According to LAK on r2SCAN geometries, a Zn atom (bonded to 4 O and 1 H; to 4 O without the defect; 1.79 Å from the defect) at interstitial H (charge -1; as H on metal; nearest metals Zn at 1.6 Å, Zn at 1.8 Å, Ga at 2.8 Å, Ga at 2.9 Å and Ga at 3.1 Å) in a-GaZnO (Ga:Zn = 1:2) (remark: such values missed their lab check; a learned potential made the glass; usually not the lowest form at this charge) has a ⁶⁷Zn NMR quadrupolar coupling parameter C_Q of 10.8 MHz. At the transition-state theory on optB88-vdW//r2SCAN+rVV10 level, the reaction O-[C3H9Si]* + MoCl5 → O-MoCl4* + [C3H9Si]Cl at a full inhibitor layer of (dimethylamino)trimethylsilane (bound by SiMe3(NMe2) + H* → SiC3H9* + C2H7N; 2.5 per nm²) on amorphous Si2N2O with 1.7 NH2, 3.4 OH and 3.4 NH per nm² (1.18 nm² cell, gas at 10 Pa) (remark: not checked against measurements; from a constrained structure, not a true saddle; its edge-sharing tetrahedra may be unusually reactive; one patch of a glass that a learned potential made; the slab has a lower form; with estimated vibrations) shows a log10 of the surface reaction rate constant relative to the adsorbed state, k in s⁻¹, T = 400 °C of -5.2. According to r2SCAN+rVV10, a surface Cu atom (bonded to 9 Cu, and to C of the adsorbate; 0.1 Å above the adsorbate-free surface's top heavy atom; one of 3 alike) beside the adsorbed product of the step SiMe3* → SiMe2* + Me* (earlier: SiMe3(NMe2) dissociates at its bond to NMe2) on bare Cu(111) surface (coverage 1.14 per nm²) (remark: the product may have lower forms) has a Cu-Cu bond length (min) of 2.50 Å, a largest bond length d(Cu–Cu) of 2.56 Å and a Cu–C bond length to the adsorbate of 2.22 Å. According to CCSD(T)//ωB97X-D3(BJ), the gas-phase dissociative electron attachment e⁻ + In(SiH3) → In + SiH3⁻ (remark: not checked against measurements) has a thermochemical onset at 0 K of 0.65 eV. At the r2SCAN+rVV10 level, the reaction Ti-O + H2 → Ti-H + H-O of one molecule with one Ti-O bond in glassy TiO2 (at one 1.82 Å bond picked for a low product, with the attacked Ti bonded to 5 O, and the leaving O to 2 Ti at an angle of 146° to the bond) (remark: barely checked against measurements; a learned potential made the glass; other bonds change too; probably about 0.2 eV too low, to judge by coupled cluster on molecules; the search is unsure in glasses with a metal; reducing the cations instead may be far more favourable; the attacked bond doesn't fully break) shows a reaction barrier measured from the free molecule and the empty glass of 1.43 eV and an ETS − E(lowest state of the molecule beside the bond) of 0.74 eV. According to HSE06 (partly with r2SCAN force constants) + T-matrix and Boltzmann transport, C-site Y (YC) in 3C-CSi (charge +3, Y relaxed off the site, no free-carrier scattering, 1e20 defects/cm³) (remark: the same calculation in r2SCAN missed its lab check on dopants that give free carriers; the defect's scattering is probably a little low; from a small supercell, whose images affect the defect strongly) has an average inverse phonon lifetime due to defects at 2 THz of 13 ns⁻¹, an average inverse phonon lifetime due to defects at 3 THz of 140 ns⁻¹, an average inverse phonon lifetime due to defects at 4 THz of 48 ns⁻¹, an average inverse phonon lifetime due to defects at 6 THz of 140 ns⁻¹, an average inverse phonon lifetime due to defects at 8 THz of 230 ns⁻¹ and an average inverse phonon lifetime due to defects at 12 THz of 190 ns⁻¹. At the LAK with a full core hole on r2SCAN geometries level, an O atom (of a hydroxyl; neighbours Zn at 2.00 Å (which has 4 O), In at 2.18 Å (6 O); H at 0.976 Å; 0.98 Å from the defect) at interstitial H (charge +1; as a hydroxyl; nearest metals Zn at 2.4 Å, Zn at 2.4 Å, In at 2.7 Å, In at 3.4 Å and Ga at 3.5 Å) in amorphous InGaZnO_x (In/Ga/Zn molar ratio 2/2/1) (remark: such values missed their lab check; a learned potential made the glass) shows a defect-induced shift of the same atom's O K-edge onset of 1.94 eV and a shift in the center of gravity of the O K-edge absorption relative to the same atom without the defect of 0.65 eV. At the HSE06//r2SCAN+rVV10 level, a rearranged form of fluorinated β-Ga2O3(010), with terminal F and bridging F, after adsorbing 1.5 HF per nm² (1.37 nm² cell) (remark: a rebuilt layer, which a real surface needn't reach) shows a shift of the vacuum level from the unmodified surface, relative to the potential deep in the slab of -0.26 eV. According to HSE06 on r2SCAN geometries, an O atom (bonded to 1 Ga and 2 Zn; to 2 Ga and 2 Zn without the defect; 3.16 Å from the defect) at an O vacancy (charge +2; the missing O was bonded to 1 In, 1 Ga and 1 Zn; nearest metals Zn at 2.1 Å, In at 2.5 Å, Ga at 3.0 Å, Ga at 3.1 Å and Ga at 3.5 Å) in amorphous InGaZnO4 generated with a cooling rate of 270 K/ps (remark: such values missed their lab check; a learned potential made the glass) has a ¹⁷O quadrupolar coupling constant C_Q of 4.93 MHz. According to transition-state theory on optB88-vdW//r2SCAN+rVV10, Mo(CO)6 adsorbed on methylated amorphous SiO2 with 2.8 Si-CH3/nm² and 1.4 OH/nm² (model of SiOCH) (1.45 nm² cell, gas at 10 Pa) (remark: not checked against measurements; one patch of a glass that a learned potential made; the slab may have a lower form) has a log10 θ_mol,eq (fractional, non-reactive) at 250 °C of -6.6. At the r2SCAN level, a free-standing 1.71 nm thick (001) film of TaP in I41md (12 atomic layers, unlike faces with the top one Ta-terminated) (remark: magnetic here, unlike the bulk, perhaps spuriously; functionals differ widely on its moments) shows a highest atom-resolved magnetic moment of 0.67 μB, a minimum atomic magnetic moment m_min (negative when opposite to the largest moment) of -0.03 μB and a Σμ_i over all atoms in the 12-atom cell of 0.70 μB. At the harmonic transition-state theory on RPBE//rev-vdW-DF2 level, the reaction Rh(MeCp)(chd)* + O* → Rh(cyclo[CH2CHCHCHCHCH])(MeCp)* + OH* on Rh(211) (chd: 1,3-cyclohexadiene) shows a log10 of the forward rate constant in s⁻¹ at 200 °C, per site at unit coverages of 4.8, a log10 of the forward rate constant in s⁻¹ at 300 °C, per site at unit coverages of 6.3 and a log10 of the forward rate constant in s⁻¹ at 400 °C, per site at unit coverages of 7.3. According to rev-vdW-DF2, cleavage of hydrogen from surface-bound CH3C(CH2)C(CH2)CH2, with CH2C(CH2)C(CH2)CH2 and H both staying adsorbed, on RuAl(100) terminated by aluminum (remark: this method missed its lab check; the barrier may be too low, as DFT didn't follow the whole path) has a forward barrier Ea,fwd, referenced to the adsorbed reactant of 1.00 eV. At the ωB97M(2) with measured sublimation enthalpies level, the reaction MoCp(CO)2(NO)(g) + 11/3 O3(g) → Mo(s) + 7 CO2(g) + 5/2 H2(g) + 1/2 N2(g) (remark: the same calculation in ωB97M-V missed its lab check) shows a ΔH_rxn(298 K) of -32.36 eV. According to r2SCAN, interstitial hydrogen in amorphous gallium zinc oxide (Ga:Zn = 2:1) (charge +1, as a hydroxyl whose O is bonded to Ga at 1.92 Å, Ga at 1.94 Å, with the next O 1.78 Å from H) (remark: a learned potential made the glass; this method's wavenumbers just missed their lab check) has a harmonic ν(O-H) of 3248 cm-1, a d_O-H of 0.990 Å and a net Bader charge of H of 0.63 e. According to LDA on PBEsol geometries, randomly placed Ca vacancies in CaSi in Cmcm (6.2 per 100 lattice sites, or 12% of the Ca sites) has a DOS at EF of 0.32 states/(eV atom). According to ωB97M-V/C-PCM//B3LYP-D4, the aqueous cleavage of the Ge-Ge bond of GeH(GeH3)(OH)-GeH3 (a cluster model of germanium) by HF2⁻ (3 further explicit waters, etchant at 1 mol/L, direct path with no adduct) (remark: this method missed its lab check) has a Gibbs energy change ΔG for forming the prereaction complex from the separated reactants at 25 °C of 25.8 kJ/mol, a TS1 Gibbs energy minus the sum of the isolated reactant Gibbs energies (Ge-F formation, Ge-Ge scission, T = 25 °C) of 114.6 kJ/mol, a ΔG of the intermediate vs. separated reactants (bond broken, new group bound to the center, 25 °C) of 110.5 kJ/mol, a free energy of the second transition state (2 hydrogen transfers) with respect to the isolated reactants at 25 °C of 121.1 kJ/mol and a relative Gibbs energy of the post-reaction complex (25 °C, separated reactants as zero) of 6.0 kJ/mol. According to r2SCAN, an In atom (bonded to 5 O; 2.53 Å from the defect) at interstitial H (charge -1; as a hydroxyl; nearest metals In at 2.4 Å, In at 2.5 Å, In at 2.5 Å, In at 2.6 Å and In at 3.1 Å) in amorphous In-Ga-Zn oxide (In:Ga:Zn = 10:1:1) (remark: not checked against measurements; a learned potential made the glass; it may ionize in a larger cell; metals trap two of the electrons, and in HSE06 such forms are almost never as stable as charge +1; includes a lasting rearrangement of the glass; without the cell's charged background, about 0.2 eV higher per unit of positive charge; with the core hole its sign may differ) has an initial-state In 1s core-level shift (CLS) from the mean In binding energy in the defect-free film of 0.54 eV and an In 1s binding energy shift in the initial-state approximation, relative to the same atom without the defect of 0.42 eV. According to r2SCAN on r2SCAN+rVV10 geometries, a Si atom (in H7NSi3; bonded to 2 H and N, and to Co of the surface; one of 2 alike) of reacted trisilylamine (split into H7NSi3 (on Co and Si), H (on Co) and H (on Co and Si)) on bare CoSi2(111), ending in a Si-Co-Si trilayer (coverage 0.91 per nm²) (remark: other products may be lower) has a Si Bader charge (ground state) of 2.03 e, a Bader charge of Si with the core hole (hole charge included) of 1.24 e and a screening electrons gained by the adsorbate with the core hole (Bader count, which overstates charge transfer) of 1.03. At the TASK level, an O vacancy near the interface of monoclinic HfO2(001) on amorphous SiO2 (4.6 Å into the amorphous SiO2 from interface 2, at a site bonded to 2 Si) (remark: one site in one model; a metastable level in HSE06; the same calculation in HSE06 missed its lab check) shows a (+1/0) charge transition level above the VBM of monoclinic HfO2 of 0.76 eV. At the ωB97M-V//ωB97X-D3(BJ) level, the gas-phase ion-pair formation e⁻ + Si(iPr)Cl2 → Si(iPr)Cl⁺ + Cl⁻ + e⁻ (remark: not checked against measurements) shows a thermochemical onset at 0 K of 7.90 eV. At the LAK level, GaHf in Pbcm, no. 57 (r2SCAN structure, axes c < b < a) shows a ballistic conductance per unit area across the (001) plane of 0.338 ×10¹⁵ S/m², a ballistic conductance per unit area across the (100) plane of 0.117 ×10¹⁵ S/m², a ballistic conductance per unit area across the (010) plane of 0.261 ×10¹⁵ S/m², a ballistic conductance per unit area across the (110) plane of 0.219 ×10¹⁵ S/m², a ballistic conductance per unit area across the (101) plane of 0.307 ×10¹⁵ S/m² and a ballistic conductance per unit area across the (011) plane of 0.319 ×10¹⁵ S/m². According to LDA, polar orthorhombic HfO2 (space group Pca2_1) with 6.25% of the cations replaced by La and 6.25% by Nb (stress-free, one quasi-random Hf28La2Nb2O64 cell, uniform polarization reversal with oxygen crossing the cation planes, through Pbcm) (remark: the same calculation in r2SCAN+rVV10 missed its lab check; real films switch at far lower fields) has an ideal coercive field from the steepest point of the switching energy profile, forward of 18.3 MV/cm and a backward intrinsic coercive field (maximum-slope estimate from the switching path) of 17.3 MV/cm. At the transition-state theory on HSE06-D3(BJ)//r2SCAN+rVV10 level, the etch step *Hf + *OH + HF(g) → *Hf-F + H2O(g) (HF turning OH into H2O) on monoclinic HfO2(-111) hydroxylated with 2.3 terminal OH, 2.3 bridging OH and 2.3 H2O per nm² (1.31 nm² cell) (remark: not checked against measurements; the products lie above the transition state) shows a log10 of the rate constant (s⁻¹) from the adsorbed state at 25 °C of 10.0, a log10 of the rate constant (s⁻¹) from the adsorbed state at 250 °C of 11.0 and a log10 of the rate constant (s⁻¹) from the adsorbed state at 600 °C of 11.6.